Computed values

Formula; Space group; System; Method; Remark; Result
NbP6O12; R-3, #148; (0001) plane strained biaxially by -1.2%; r²SCAN+D3(BJ); -; out-of-plane strain ε⊥ for the (0001) orientation 0.105 %
AuNCO; Pm, #6; in the unit cell of AgNCO; evGW0@r²SCAN; -; "computed smallest direct gap 1.147 eV; median optical transition energy E_med 3.873 eV"
Ti2MoWAg6Al6; Fmmm; +1.2% uniaxial strain along [010]; PBEsol; -; "electronic density of states near the Fermi level (within about 0.4 eV) 0.696 states/eV per atom; ΔE vs. the undeformed cell 0.857 meV atom⁻¹; uniaxial stress (+ tensile, − compressive) 1.523 GPa"
Mg3Cd2ZnS6; P-4m2, #115; -; PET-MAD-S 1.6 (machine-learned potential); -; lowest optical-branch frequency at the BZ center (negative for an imaginary mode) 43.88 cm^-1
antimony pentachloride; P63/mmc, #194; P = 1.5 GPa; PBEsol+D3(BJ); doubtful; mh* (harmonic average over directions) 3.500 m0
NbCo2Si; Fm-3m, #225; -; r2SCAN; -; formation energy from the elements -0.39 eV/atom
WV2C; Cmcm, #63; -; PBEsol; -; index of refraction at 193 nm 1.768
LuNbSe4; C2/c, #15; -; WC; -; electronic density of states near the Fermi level (within about 0.4 eV) 0.142 states/eV per atom
SnHf2SSe5; Cm, #8; -; r²SCAN+D3(BJ); doubtful; CBM effective mass 0.62 m0
Sc6Zr3SO2; C2/m, #12; -; HISS+SOC; -; electronic density of states near the Fermi level (within about 0.4 eV) 0.553 states/eV per atom
GePb10C3; R3m; -; r²SCAN+rVV10; doubtful: it includes the strain energy of another functional's geometry; formation energy from the elements 0.85 eV/atom
KPrO2; R-3m, #166; -; PBEsol+SOC; -; net magnetic moment μ 0.49 μB/atom
LiAg2TaSe4; P222; -; HSE06; doubtful: it includes the strain energy of another functional's geometry; energy relative to the P-42m ordering 81.31 meV atom⁻¹
ReRuFeAl; F-43m, #216; -; r2SCAN; doubtful; lowest optical-branch frequency at the BZ center (negative for an imaginary mode) 140.1 cm^-1
MnRh5Co2; I4/mmm, #139; -; PBEsol+DMFT; -; computed bandgap 0.00 eV
V2W2C3; C2/m; on the lattice of V2Cr2C3; PBEsol; -; electronic density of states near the Fermi level (within about 0.2 eV) 0.504 states/eV per atom
ZnMnF6; P312, #149; -; PBEsol; -; "arithmetic mean of the Voigt and Reuss shear moduli 34.67 GPa; isotropic Young's modulus in the Voigt–Reuss–Hill (VRH) scheme 89.32 GPa; single-crystal elastic constant C11 102.1 GPa; single-crystal elastic constant C12 43.25 GPa; single-crystal elastic constant C13 53.78 GPa; single-crystal elastic constant C33 137.1 GPa"
Y2Hf2Rh3; R-3m, #166; -; r2SCAN; -; computed bandgap 0.00 eV
PbCd6S7; R3m; -; r2SCAN; doubtful; mh* (harmonic average over directions) 0.566 m0
Y4Te3S4; C2/m, #12; -; HSE06; -; formation energy from the elements -1.94 eV/atom
VCu6In; P4/mmm, #123; -; PBEsol; not the ground state; average volume per atom 12.8 Å³/atom
D019 WIr3; P63/mmc; -; PBEsol; doubtful; electronic density of states near the Fermi level (within about 0.2 eV) 0.601 states/eV per atom
InGaB2As4; Cm; at 5 GPa; PBEsol; -; "strong optical absorption onset E_onset at 10 μm⁻¹ 2.031 eV; power reflection coefficient at 589 nm 39.84 %; index of refraction at 589 nm 4.358; 589 nm extinction coefficient 0.516; index of refraction at 193 nm 1.378; 193 nm extinction coefficient 2.882"
MgNiAgIn; P-42m, #111; -; r2SCAN; -; formation energy from the elements -0.14 eV/atom